First-principles data

crystal  symmetry  case  functional  remark  result
Co6BSi2  P-62m  neutral Co-on-Si antisite, 27-atom cell  DFT-r2SCAN  -  density of states within about 0.4 eV of the Fermi level 0.746 states/eV per atom; spin polarisation near the Fermi level -61.04 %; net spin moment of the cell 24.4 μB; largest spin moment on one atom 1.833 μB
Ta₄RhCo  P4/mcc  (101) slab, thickness t = 3.9 Å  DFT-PBEsol  -  surface energy 2.89 J/m2
RbLiTeCl6  P312  (11-20) surface, 6.6 Å film  HSE12s  -  calculated band gap 2.89 eV
ScTiCu₄InGa  P4/mmm  -  DFT-PBEsol  -  volume 15.1 Å³/atom
Cd₃Se₂Te  I4̄m2  -  DFT-r2SCAN  -  shear modulus (Hill average) 14.69 GPa; Young's modulus (Hill average) 39.99 GPa; elastic constant C11 72.89 GPa; elastic constant C12 29.44 GPa; elastic constant C13 42.06 GPa; elastic constant C33 57.70 GPa
MgCd₂STeSe  C2/c  -  DFT-r2SCAN  -  formation energy -0.79 eV/atom
TaIrSi  Pnma  Hf(Ta) defect, Hf doping level: 12.5%  DFT-HSE06  -  density of states within about 0.4 eV of the Fermi level 0.218 states/eV per atom
C15 NbCo₂  Fd3̄m  Rh(Nb) defect, site fraction 1/8  v2-sregTM  doubtful: the cells may be in different spin or electronic states, so their differences needn't come from the stated change  density of states within about 0.4 eV of the Fermi level 1.361 states/eV per atom; net spin moment of the cell 20.25 μB
Ba10AsP5  Amm2  -  PET-MAD-S 1.6 (machine-learned potential)  -  volume 35.7 Å³/atom
Pd4NiIn5  P4/mmm  (101) surface, 12.6 Å film  DFT-r2SCAN  -  mean distance to the nearest neighbour 2.711 Å; distance between the film's outermost nuclei 11.72 Å; shortest distance between two atoms 2.605 Å
MgCd2Zn3S6  P31m  (10-10) surface, 11.7 Å film  DFT-r2SCAN  -  electron affinity 3.66 eV
HfPt7  I4/mmm  (100) surface, 3.9 Å film  DFT-PBEsol  -  surface energy 2.37 J/m2